Calculated properties

Task: estimate the BEEF-vdW result for I substituting for S (site 1 of 6) in WVS3Se [P3m1] (1 in 18).
Answer: density of states within about 0.4 eV of the Fermi level 0.336 states/eV per atom, spin polarisation near the Fermi level -30.90 %, net spin moment of the cell 4.699 μB and largest spin moment on one atom 0.769 μB

Task: estimate the BLYP result for substitutional Ti on the vanadium site (5-fold site) in triclinic Ba2V2O7 [P-1, #2] (1 in 8) (remark: doubtful).
Answer: calculated widest gap near the Fermi level 2.441 eV

Task: estimate the HSE06 result for substitutional Al on the Pb site (next to 1 Se and 5 Te) in triclinic ordered PbSe0.25Te0.75 [P-1, #2] (1 in 16) (remark: doubtful: it includes the strain energy of another functional's geometry).
Answer: substitution energy 0.88 eV

Task: estimate the PET-OMat-S (machine-learned potential) result for substitutional Ge on the In site (site 5 of 5) in triclinic In5SnSb3Te [P1, #1] (1 in 15).
Answer: substitution energy 0.83 eV

Q: What does HSE06 give for a neutral Au vacancy in Sr2Au [I4/mcm] (24-atom cell)?
A: The density of states within about 0.4 eV of the Fermi level is 0.661 states/eV per atom.

Task: estimate the HSE06 result for substitutional Al on the In site (site 2 of 3) in monoclinic In5GaN6 [P2, #3] (1 in 10) (remark: doubtful: it includes the strain energy of another functional's geometry).
Answer: substitution energy -2.59 eV

Q: What does r²SCAN give for cubic ScIrCoGa (110) [F-43m, #216] (8.6 Å film) (remark: doubtful: the cells may be in different spin or electronic states, so their differences needn't come from the stated change)?
A: The surface energy is 1.91 J/m².

Q: What does rVV10 give for PbRuO3 [P21/m]?
A: The hole mass (harmonic mean over directions) is 0.560 m_e, the shear modulus (Hill average) is 37.62 GPa, the Young's modulus (Hill average) is 100.0 GPa and the Poisson's ratio (Hill average) is 0.330.